Simulation summary

tetragonal AsMn₂NaTe (I4mm, no. 107) | DFT (r2SCAN) | crystallographic density Dx: 4.47 g/cc | cohesive energy: 3.18 eV per atom
LiAg2PS4 (I222) | hybrid DFT (HSE06) | theoretical electronic band gap: 1.6 eV
Heusler Pd₂SnTi | DFT (r2SCAN) | cell volume per atom: 17 A^3/atom
monoclinic silver phosphate (Cm, no. 8) | hybrid DFT (HSE06) | theoretical electronic band gap: 1.7 eV